rock-salt HfN, (001)-oriented surface, 13.5 Å thick | PET-MAD-S 1.6 (machine-learned potential) | surface formation energy: 1.43 J/m^2
NbPS (space group Immm), (001)-oriented surface, 18.0 Å thick | r2SCAN meta-GGA | surface formation energy: 1.34 J/m^2
molybdenum niobium arsenide MoNbAs2 (space group P-3m1), (10-10)-oriented surface, 5.8 Å thick | r2SCAN+SOC (remark: doubtful: it includes the strain energy of another functional's geometry) | surface formation energy: 1.23 J/m^2
hcp Hf, (10-10)-oriented surface, 11.0 Å thick | GGA-PBEsol | surface formation energy: 2.06 J/m^2
InGaPSb (space group P3m1), (11-20) surface, 8.4 Å film | GGA-PBEsol | surface formation energy: 0.50 J/m^2
Sc-Nb-Au-Ag compound Sc2Nb2AuAg (space group Cm), (010)-oriented surface, 7.6 Å thick | PET-OMat-S (machine-learned potential) | surface formation energy: 1.42 J/m^2
Nb5CN4 (space group I4/m), (110) surface, 19.7 Å film | GGA-PBE (remark: doubtful: it includes the strain energy of another functional's geometry) | surface formation energy: 1.48 J/m^2
Na2S (space group Pnma), (001) surface, 16.6 Å film | MACE-MPA-0+D3(BJ) (machine-learned potential) | surface formation energy: 0.69 J/m^2